PBEsol gives Hg4Mg2SeTe5 in Cm a formation energy of -0.4 eV per atom.
MACE-MPA-0 (machine-learned potential) gives RuNi2Zn3 in No. 123 a bulk modulus B of 144 GPa.
SCAN gives V2SiMoC4 in No. 156 a calculated band gap of 0.0 eV.
HSE06+D3(BJ) predicts that Sn3STe2Se3 in No. 1 has a cell volume per atom of 26 Å^3/atom.
HSE06 predicts that LaAlSeS in No. 6 (biaxially strained by -1.6% in the (001) plane) has a lowest zone-centre optic mode frequency (negative when imaginary) of 123.0 1/cm.
r2SCAN predicts that Al5P4Sb in No. 82 (biaxially strained by -1.5% in the (001) plane) has a lowest zone-centre optic mode frequency (negative when imaginary) of 123.4 1/cm, a lattice thermal conductivity at 300 K, averaged over x, y and z of 32.38 W/(m K), a lattice contribution to the thermal conductivity normal to the c axis at 300 K of 32.50 W/(m K), a c-axis component of the lattice thermal conductivity tensor at 300 K of 32.13 W/(m K) and an average κ_L at 300 K (isotopically pure) of 32.70 W/(m K).
PBEsol predicts that CsMgBeCl5 in No. 1 has a S-wave velocity of the polycrystalline material of 1.347 km/s and a Debye temperature from elastic constants of 145.7 K.
vdW-DF2 gives BaMg5P4 in P-3m1 (+0.75% uniaxial strain along [1-100]) a strain-induced change in total energy of 0.071 meV per atom and a σ_uniaxial (tensile > 0) of 0.194 GPa.
rSCAN gives TaNbCN in P-3m1 a formation energy of -0.7 eV per atom.
r2SCAN gives HfZrP2S2 in No. 44 a lowest zone-centre optic mode frequency (negative when imaginary) of 107.4 1/cm.
PBEsol gives AgMg2AlSe4 in No. 121 a polarization-averaged long-wavelength refractive index of 2.418 and an optical birefringence (extraordinary minus ordinary) of -0.064.
DD-r²SCANH gives Al6P5As in C222 (+2.4% uniaxial strain along [010], other dimensions held) a calculated band gap of 2.4 eV.